DFT results

compound, system, theory, remark, distance between the aluminum solute and its closest titanium neighbor [angstrom], distance between the aluminum solute and its closest molybdenum neighbor [angstrom], magnetic moment of the Al solute (Hirshfeld) [Bohr magnetons], Voronoi cell volume of the Al solute [Å³]
Al at the coincidence interface of Mo(110) with Ti(0001), "most stable site, one solute atom per 1.05 nm², matched at 15:14 surface cells, rotated by 0.4°, Ti strained by 1.4% and -0.6%", r²SCAN, "an idealized interface, with no sites tried inside the Ti; the partner has distorted; a lower, rearranged form isn't counted", 2.68, 2.69, 0.01, 16.3